Simulation summary

[ωB97M-V//PBE0-D3(BJ)] gas-phase reaction InH3 → InH + H2 (remark: not checked against measurements): single-step barrier height in enthalpy at 298 K = 230.2 kJ/mol, Gibbs free energy of activation at 298 K and 1 bar (one step) = 226 kJ/mol, Gibbs free energy of activation at 500 K and 1 bar (one step) = 223 kJ/mol, Gibbs free energy of activation at 700 K and 1 bar (one step) = 221 kJ/mol
[ωB97M-V//PBE0-D3(BJ)] the gas-phase reaction GeMe3(NEt2) → GeHMe3 + EtN=CHMe (remark: not checked against measurements): single-step barrier height in enthalpy at 298 K = 311.1 kJ/mol, Gibbs free energy of activation at 298 K and 1 bar (one step) = 312 kJ/mol, Gibbs free energy of activation at 500 K and 1 bar (one step) = 312 kJ/mol, Gibbs free energy of activation at 700 K and 1 bar (one step) = 312 kJ/mol